Computed values

BaNi3As3 (space group Pm-3n) | DFT (r2SCAN) | mean Bader charge on barium atoms: 1.39 e | mean Bader charge on nickel atoms: -0.03 e | mean Bader charge on arsenic atoms: -0.43 e
Y3MnAl3Si2 (space group P-62m, #189) | DFT (r2SCAN) | mean Bader charge on yttrium atoms: 1.54 e | mean Bader charge on manganese atoms: -1.27 e | mean Bader charge on aluminum atoms: 0.44 e | mean Bader charge on silicon atoms: -2.33 e
KNa3Au2As2 (space group Pm, #6) | DFT (r2SCAN) | mean Bader charge on potassium atoms: 0.73 e | mean Bader charge on sodium atoms: 0.83 e | mean Bader charge on gold atoms: -0.58 e | mean Bader charge on arsenic atoms: -1.03 e
Ca2PdPt3Sn4 (space group P-4m2) | DFT (r2SCAN) | mean Bader charge on calcium atoms: 1.47 e | mean Bader charge on palladium atoms: -0.70 e | mean Bader charge on platinum atoms: -1.40 e | mean Bader charge on tin atoms: 0.49 e
Pd7Bi2Se2 (space group C2/m) | DFT (r2SCAN) | mean Bader charge on palladium atoms: -0.12 e | mean Bader charge on bismuth atoms: 0.64 e | mean Bader charge on selenium atoms: -0.22 e
HgZn2O3 (space group Fdd2, #43) | DFT (r2SCAN) | mean Bader charge on mercury atoms: 0.92 e | mean Bader charge on zinc atoms: 1.29 e | mean Bader charge on oxygen atoms: -1.17 e
ScZrPd4Ga2 (space group P-6m2, #187) | DFT (r2SCAN) | mean Bader charge on scandium atoms: 1.68 e | mean Bader charge on zirconium atoms: 1.78 e | mean Bader charge on palladium atoms: -1.01 e | mean Bader charge on gallium atoms: 0.29 e
Li5Ni3Co2O10 (space group P-1, #2) | r2SCAN+U | mean Bader charge on lithium atoms: 0.90 e | mean Bader charge on nickel atoms: 1.35 e | mean Bader charge on cobalt atoms: 1.65 e | mean Bader charge on oxygen atoms: -1.19 e
CaIr2Zn5 (space group Immm, #71) | DFT (r2SCAN) | mean Bader charge on calcium atoms: 1.44 e | mean Bader charge on iridium atoms: -1.38 e | mean Bader charge on zinc atoms: 0.26 e
BaCu2Si (space group Cmcm, #63) | DFT (r2SCAN) | mean Bader charge on barium atoms: 1.13 e | mean Bader charge on copper atoms: -0.40 e | mean Bader charge on silicon atoms: -0.33 e
ZrCuAl2 (space group R-3m) | DFT (r2SCAN) | mean Bader charge on zirconium atoms: 1.19 e | mean Bader charge on copper atoms: -1.88 e | mean Bader charge on aluminum atoms: 0.35 e
Tb3Se4 (space group I-43d) | DFT (r2SCAN) | mean Bader charge on terbium atoms: 1.78 e | mean Bader charge on selenium atoms: -1.33 e
La8P3NTe4 (space group R-3m, #166) | r2SCAN+rVV10 | mean Bader charge on lanthanum atoms: 1.59 e | mean Bader charge on phosphorus atoms: -1.87 e | mean Bader charge on nitrogen atoms: -1.88 e | mean Bader charge on tellurium atoms: -1.31 e
CoNb2Se4S2 (space group C2/m, #12) | r2SCAN+rVV10 | mean Bader charge on cobalt atoms: 0.55 e | mean Bader charge on niobium atoms: 1.71 e | mean Bader charge on selenium atoms: -0.61 e | mean Bader charge on sulfur atoms: -0.77 e
Mg4Ag2ZnGa2 (space group P-1) | DFT (r2SCAN) | mean Bader charge on magnesium atoms: 1.51 e | mean Bader charge on silver atoms: -1.24 e | mean Bader charge on zinc atoms: -0.62 e | mean Bader charge on gallium atoms: -1.48 e
Tm(HCO2)3 (space group R3m) | DFT (r2SCAN) | mean Bader charge on thulium atoms: 2.34 e | mean Bader charge on hydrogen atoms: 0.14 e | mean Bader charge on carbon atoms: 1.67 e | mean Bader charge on oxygen atoms: -1.29 e
C16H16N2O5Zn (space group P-1, #2) | r2SCAN+rVV10 | mean Bader charge on nitrogen atoms: -1.36 e | mean Bader charge on hydrogen atoms: 0.15 e | mean Bader charge on zinc atoms: 1.32 e | mean Bader charge on carbon atoms: 0.33 e | mean Bader charge on oxygen atoms: -1.26 e
ThBe13 (space group Fm-3c, #226) | DFT (r2SCAN) | mean Bader charge on thorium atoms: 1.53 e | mean Bader charge on beryllium atoms: -0.12 e
K2Mg2S3 (space group C2/c, #15) | r2SCAN+rVV10 | mean Bader charge on potassium atoms: 0.80 e | mean Bader charge on magnesium atoms: 1.66 e | mean Bader charge on sulfur atoms: -1.65 e
Ba5Al (space group P4/mmm) | DFT (r2SCAN) | mean Bader charge on barium atoms: 0.33 e | mean Bader charge on aluminum atoms: -1.59 e
CsAsP2Se7 (space group C2) | r2SCAN+rVV10 | mean Bader charge on cesium atoms: 0.83 e | mean Bader charge on arsenic atoms: 0.70 e | mean Bader charge on phosphorus atoms: 0.53 e | mean Bader charge on selenium atoms: -0.37 e
Sc3PuS6 (space group P21/m) | DFT (r2SCAN) | mean Bader charge on scandium atoms: 1.88 e | mean Bader charge on plutonium atoms: 1.83 e | mean Bader charge on sulfur atoms: -1.25 e
LiC4PN4F2 (space group Pbcm) | DFT (r2SCAN) | mean Bader charge on lithium atoms: 0.91 e | mean Bader charge on carbon atoms: 0.60 e | mean Bader charge on phosphorus atoms: 3.59 e | mean Bader charge on nitrogen atoms: -1.32 e | mean Bader charge on fluorine atoms: -0.80 e
Sr5Ga9 (space group Cmcm, #63) | DFT (r2SCAN) | mean Bader charge on strontium atoms: 1.30 e | mean Bader charge on gallium atoms: -0.72 e
CsCdIrBr6 (space group P312, #149) | r2SCAN+rVV10 | mean Bader charge on cesium atoms: 0.87 e | mean Bader charge on cadmium atoms: 1.06 e | mean Bader charge on iridium atoms: 0.73 e | mean Bader charge on bromine atoms: -0.44 e
Ca4ScZn5 (space group P4/mmm, #123) | DFT (r2SCAN) | mean Bader charge on calcium atoms: 1.28 e | mean Bader charge on scandium atoms: 1.43 e | mean Bader charge on zinc atoms: -1.31 e
Sr3CaPt2 (space group C2/m, #12) | DFT (r2SCAN) | mean Bader charge on strontium atoms: 1.11 e | mean Bader charge on calcium atoms: 1.29 e | mean Bader charge on platinum atoms: -2.30 e
Al2Te2Se (space group Imm2, #44) | r2SCAN+rVV10 | mean Bader charge on aluminum atoms: 2.06 e | mean Bader charge on tellurium atoms: -1.34 e | mean Bader charge on selenium atoms: -1.43 e
Zr2NiIr (space group P21/m) | DFT (r2SCAN) | mean Bader charge on zirconium atoms: 1.59 e | mean Bader charge on nickel atoms: -1.09 e | mean Bader charge on iridium atoms: -2.09 e
Sc3Au9Zn2 (space group Immm) | DFT (r2SCAN) | mean Bader charge on scandium atoms: 1.71 e | mean Bader charge on gold atoms: -0.71 e | mean Bader charge on zinc atoms: 0.61 e
NaAg2GaF6 (space group P21/c) | DFT (r2SCAN) | mean Bader charge on sodium atoms: 0.90 e | mean Bader charge on silver atoms: 0.80 e | mean Bader charge on gallium atoms: 2.19 e | mean Bader charge on fluorine atoms: -0.78 e
Mn3WO6 (space group R-3, #148) | r2SCAN+U | mean Bader charge on manganese atoms: 1.57 e | mean Bader charge on tungsten atoms: 3.20 e | mean Bader charge on oxygen atoms: -1.32 e